Computed values

Within HSE06+D3, a sheet of Y2CBr2 [R-3m] (3-layer) is found to have a calculated band gap of 1.6 eV.
Experimentally, bulk Ag2GeTe3 (phase not stated) has a band gap of 0.25 eV (existence of the compound disputed). The (110) facet of Ag2GeTe3 [Cmc2_1] (13.2 Å thin film) was studied in DFT-HSE06, where its calculated band gap equals 1.2 eV.
The (11-20) facet of Ga4CuIr2Sr [R-3m] (8.5 Å thin film) was studied in DFT-r2SCAN, where its calculated band gap equals 0.0 eV.
Within HISS, the (11-20) surface of Ti2RhN [R-3m] (8.7 Å film) is found to have a calculated band gap of 0.0 eV.